At the r²SCAN+rVV10 on rescaled rev-vdW-DF2 geometries level, outward O diffusion at the Si-terminated (10-11) facet of hexagonal MoSi₂ (1.4 O atoms/nm², from its most stable site 2.15 to 4.3 Å deep to that up to 2.15 Å deep) (remark: not checked against measurements; not the effective barrier, as the route passes a lower minimum that would trap the atom) shows a saddle-point energy relative to the initial site, ZPE not included of 0.37 eV. According to BEEF-vdW on rescaled rev-vdW-DF2 geometries, F out-diffusion at Sc-terminated ScSi(010) (axes c < a < b, the most weakly bound atom of an adsorbed layer of 5.2 F atoms/nm² (3 per cell), with the others left on the surface, from its most stable site 2.15 to 4.3 Å deep to that up to 2.15 Å deep) (remark: not checked against measurements; not the effective barrier, as the route passes a lower minimum that would trap the atom) has a saddle-point energy relative to the initial site, ZPE not included of 1.70 eV. At the rev-vdW-DF2 level, outward B diffusion at the C49-TiSi₂(021) surface with Si termination (axes a < c < b, 1.2 B atoms/nm², from its most stable site up to 2.37 Å deep to that on the surface) (remark: not checked against measurements; the real surface would probably be partly covered by its own adatoms; metastable, as a structure with a displaced host atom lies lower; the saddle leads to a state with a displaced host atom; not the effective barrier, as the route passes a lower minimum that would trap the atom) shows a saddle-point energy relative to the initial site, ZPE not included of 0.26 eV. According to r²SCAN+rVV10 on rescaled rev-vdW-DF2 geometries, out-diffusion of F at the ε-TaN(10-11) surface terminated by N (1.2 F atoms/nm², from its most stable site up to 2.15 Å deep to that on the surface) (remark: not checked against measurements; metastable, as a structure with a displaced host atom lies lower; the saddle leads to a state with a displaced host atom; not the effective barrier, as the route passes a lower minimum that would trap the atom) has a saddle-point energy relative to the initial site, ZPE not included of 0.90 eV. According to rev-vdW-DF2, inward diffusion of O at the Si-terminated Mo3Si(110) surface (1.5 O atoms/nm², from its most stable site up to 2.15 Å deep to that 2.15 to 4.3 Å deep) (remark: not checked against measurements; not the effective barrier, as the route passes a lower minimum that would trap the atom) has a saddle-point energy relative to the initial site, ZPE not included of 0.72 eV. According to r²SCAN+rVV10 on rescaled rev-vdW-DF2 geometries, outward hopping of Cl atoms at the CoSi₂(110) surface with Co/Si termination (1.2 Cl atoms/nm², from its most stable site up to 2.15 Å deep to that on the surface) (remark: not checked against measurements; metastable, as a structure with a displaced host atom lies over 1 eV lower; a lower route may have been missed; the saddle leads to a state with a displaced host atom; not the effective barrier, as the route passes a lower minimum that would trap the atom) has a saddle-point energy relative to the initial site, ZPE not included of -0.01 eV. According to RPBE on rescaled rev-vdW-DF2 geometries, outward diffusion of N at the Al/Rh-terminated RhAl(110) surface (the most weakly bound atom of an adsorbed layer of 5.3 N atoms/nm² (4 per cell), with the others left on the surface, from its most stable site 2.15 to 4.3 Å deep to that up to 2.15 Å deep) (remark: not checked against measurements; not the effective barrier, as the route passes a lower minimum that would trap the atom) has a saddle-point energy relative to the initial site, ZPE not included of 0.74 eV. At the rev-vdW-DF2 level, diffusion of N toward the bulk at the Ni/Si-terminated NiSi(010) surface (axes b < a < c, 1.7 N atoms/nm², from its most stable site up to 2.15 Å deep to that 2.15 to 4.3 Å deep) (remark: not checked against measurements; a host atom moved far off its site; metastable, as a structure with a displaced host atom lies lower; the saddle leads to a state with a displaced host atom; not the effective barrier, as the route passes a lower minimum that would trap the atom) shows a saddle-point energy relative to the initial site, ZPE not included of 0.85 eV. At the BEEF-vdW on rescaled rev-vdW-DF2 geometries level, out-diffusion of fluorine at the (111) face of iridium (1.7 F atoms/nm², from its most stable site 2.15 to 4.3 Å deep to that on the surface) (remark: not checked against measurements; the saddle leads to a state with a displaced host atom; not the effective barrier, as the route passes a lower minimum that would trap the atom) shows a saddle-point energy relative to the initial site, ZPE not included of 0.01 eV. According to rev-vdW-DF2, outward P diffusion at the Si-terminated (112) surface of tetragonal WSi₂ (1.2 P atoms/nm², from its most stable site 2.15 to 4.3 Å deep to that up to 2.15 Å deep) (remark: not checked against measurements; metastable, as a structure with a displaced host atom lies over 1 eV lower; the saddle leads to a state with a displaced host atom; not the effective barrier, as the route passes a lower minimum that would trap the atom) has a saddle-point energy relative to the initial site, ZPE not included of 0.00 eV.